Task: estimate the r2SCAN meta-GGA result for LuScCu₂O₂Se₂ (P4mm).
Answer: lowest ω_opt(Γ) (< 0 if imaginary) 41.59 1/cm

Task: estimate the DFT (PBEsol) result for BaPdZn₂Al (Imm2) (at 2 GPa).
Answer: lowest ω_opt(Γ) (< 0 if imaginary) 36.81 1/cm

Task: estimate the rVV10 result for ScInS3 (P21/m) (+1.5% uniaxial strain along [010]).
Answer: lowest ω_opt(Γ) (< 0 if imaginary) 28.00 1/cm

Q: What does DFT (PBEsol) give for AgAlSiSe₄ (I4̄) (+2% axial strain in the [001] direction)?
A: The lowest ω_opt(Γ) (< 0 if imaginary) is 52.39 1/cm, the average ε_∞ is 7.591, the long-wavelength index of refraction (isotropic average) is 2.755 and the optical anisotropy Δn (n_e − n_o) is -0.016.

Task: estimate the DFT (PBEsol) result for ordered Hf₁.₅Ti₀.₅Pd (P4mm).
Answer: lowest ω_opt(Γ) (< 0 if imaginary) 66.22 1/cm, ab-plane electron-phonon resistivity at 300 K 17.27 μΩ-cm, 300 K lattice-scattering resistivity along c 25.88 μΩ-cm, e-ph coupling constant 0.344 and electronic mean free path ℓ at 300 K 7.806 nm

Q: What does MACE-MPA-0 (machine-learned potential) give for BaSrAsI (R3m) (+1.6% (112̄0) biaxial strain, out-of-plane dimension fixed)?
A: The lowest ω_opt(Γ) (< 0 if imaginary) is 39.19 1/cm.

Q: What does HSEsol give for Cu₂AlBSe₄ (I4̄) (+3% [001] uniaxial strain, lateral dimensions fixed)?
A: The lowest ω_opt(Γ) (< 0 if imaginary) is 72.42 1/cm.

Task: estimate the r2SCAN meta-GGA result for KOsF₆ (R3̄).
Answer: lowest ω_opt(Γ) (< 0 if imaginary) 80.30 1/cm

Q: What does DFT (PBEsol) give for MgAl₂Se₄ (I4̄2m)?
A: The lowest ω_opt(Γ) (< 0 if imaginary) is 85.18 1/cm, the average ε_∞ is 5.754, the long-wavelength index of refraction (isotropic average) is 2.399 and the optical anisotropy Δn (n_e − n_o) is -0.088.

Q: What does MACE-MPA-0 (machine-learned potential) give for ScInBiO₂ (I4mm) (+2.4% (001) biaxial strain, out-of-plane dimension fixed)?
A: The lowest ω_opt(Γ) (< 0 if imaginary) is -25.89 1/cm.

Task: estimate the GFN1-xTB (tight binding) result for PbSi₄C₅ (I4̄m2).
Answer: lowest ω_opt(Γ) (< 0 if imaginary) 107.5 1/cm

Task: estimate the HSE06 hybrid DFT result for Lu₂Sc₃AgSe₈ (R3m).
Answer: lowest ω_opt(Γ) (< 0 if imaginary) 52.73 1/cm